{"formula": "Ga2AlP3", "sg": "No. 119", "case": "on the lattice of Ga2AlAs3", "xc": "PET-MAD-S 1.6+D3(BJ) (machine-learned potential)", "bulk modulus [GPa]": 51}